DFT results

- Mg₂Ni₃P [R3̄m]: r2SCAN meta-GGA Ni d-band centre (occupied states only) -2.27 eV